We ran PBE on hexagonal Li3Sb and found that its lattice constant a is 4.681 Å, its lattice constant c is 8.327 Å, its density is 2.996 g/cm³ and its mean distance to the nearest neighbour is 2.703 Å. As measured, it has a = 4.701 Å (α, hexagonal) and a density of 2.98 g/cm³ (α, from unit cell).
We ran LDA on Sn4SiGe5 (Imm2) (+3% biaxial strain in the (001) plane) and found that its density of states within about 0.2 eV of the Fermi level is 0.071 states/eV per atom, its energy relative to the unstrained cell is 14.23 meV/atom and its mean in-plane stress, positive in tension is 2.789 GPa.